With LDA, we obtain for Rb2InH5 in P4/mmm a hole effective mass (harmonic mean over directions) of 0.629 m0, a VRH shear modulus G of 13.06 GPa, a polycrystalline Young's modulus (Hill) of 32.06 GPa, an elastic modulus C11 of 37.07 GPa and an elastic modulus C12 of 1.12 GPa. With r2SCAN+rVV10, we obtain for Cs3SO4H in P-43m, #215 a hole effective mass (harmonic mean over directions) of 0.542 m0. Calculations on Ge3SeTe2 in P3m1, #156 with rev-vdW-DF2 yield a hole effective mass (harmonic mean over directions) of 0.201 m0, a VRH shear modulus G of 26.88 GPa, a polycrystalline Young's modulus (Hill) of 65.40 GPa, an elastic modulus C11 of 97.00 GPa and an elastic modulus C12 of 20.50 GPa. With PBEsol, we obtain for NaTlGeF6 in F-43m, #216 (remark: doubtful) a hole effective mass (harmonic mean over directions) of 1.591 m0. Calculations on AgZnGaS3 in Cm, #8 (under biaxial strain of -1% in the (001) plane) with HLE17 yield a hole effective mass (harmonic mean over directions) of 1.280 m0. Calculations on SrBi2TiO6 in R3, #146 (at a pressure of 6 GPa) with TPSS yield a hole effective mass (harmonic mean over directions) of 2.523 m0. Calculations on Ca2CdPSb in Cmc21, #36 (under uniaxial strain of +1% in the [100] direction) with r²SCAN yield a hole effective mass (harmonic mean over directions) of 0.538 m0, a strain-induced change in total energy of 0.673 meV atom⁻¹ and a uniaxial stress σ (positive in tension) of 0.846 GPa. With r²SCAN, we obtain for BeCdHgSe3 in P3m1, #156 a hole effective mass (harmonic mean over directions) of 0.218 m0. Calculations on SrSe in Pm-3m (on the lattice of BaSe) with PBEsol yield a hole effective mass (harmonic mean over directions) of 0.378 m0. Calculations on K2TaNbO6 in Cm, #8 (under uniaxial strain of +2% in the [001] direction) with r2SCAN+D3(BJ)-ATM yield a hole effective mass (harmonic mean over directions) of 1.639 m0. Calculations on cubic CaSiO3 perovskite in Pm-3m, #221 (under uniaxial strain of -3% in the [001] direction) with r²SCAN yield a hole effective mass (harmonic mean over directions) of 0.892 m0, a strain-induced change in total energy of 8.351 meV atom⁻¹ and a uniaxial stress σ (positive in tension) of -9.858 GPa. With TASK, we obtain for MgY2SiO6 in R-3, #148 (remark: doubtful) a hole effective mass (harmonic mean over directions) of 1.913 m0. Calculations on K2NbVS4 in P-6m2 with PBEsol (remark: doubtful: the gap is so narrow that the bands may be inverted) yield a hole effective mass (harmonic mean over directions) of 0.652 m0. Calculations on C8H10ClNO in P-1 with r2SCAN+D3(BJ) (remark: doubtful) yield a hole effective mass (harmonic mean over directions) of 2.358 m0. With r²SCAN, we obtain for Al3Cu3SeS5 in P31m, #157 (remark: doubtful) a hole effective mass (harmonic mean over directions) of 1.218 m0. Calculations on SiCl4 in I-43m, #217 with PBEsol+D3(BJ) yield a hole effective mass (harmonic mean over directions) of 1.941 m0. With r²SCAN, we obtain for Cs2MnF6 in P-3m1, #164 (under biaxial strain of +2% in the (0001) plane) (remark: doubtful) a hole effective mass (harmonic mean over directions) of 9.180 m0. Calculations on Ba2Ca2Sb2Se in I4/mmm, #139 with LDA yield a hole effective mass (harmonic mean over directions) of 0.388 m0. With GFN1-xTB (tight binding), we obtain for SnSi5C6 in R3, #146 (under uniaxial strain of -3% in the [0001] direction) a hole effective mass (harmonic mean over directions) of 0.905 m0, a strain-induced change in total energy of 13.67 meV atom⁻¹ and a uniaxial stress σ (positive in tension) of -12.62 GPa. Calculations on SnPb5SeTe5 in Cm, #8 with PBEsol (remark: doubtful) yield a hole effective mass (harmonic mean over directions) of 0.090 m0. Calculations on Cs3Rb2AuBiSb in R3m, #160 with MS0 (remark: doubtful) yield a hole effective mass (harmonic mean over directions) of 1.070 m0. With r²SCAN, we obtain for K2LiGaF6 in Fm-3m, #225 (remark: doubtful) a hole effective mass (harmonic mean over directions) of 2.697 m0. With PBEsol, we obtain for scheelite SrWO4 in I41/a (+4.5% shear strain between [001] and [100]) (remark: doubtful) a hole effective mass (harmonic mean over directions) of 2.410 m0. With TASK, we obtain for Y2SnTe4 in Cm, #8 (at a pressure of 1.5 GPa) a hole effective mass (harmonic mean over directions) of 0.637 m0.